monoclinic AlGa3O4 (space group C2, #5) was studied in DFT-r2SCAN, where its conduction-band effective mass equals 0.34 mₑ.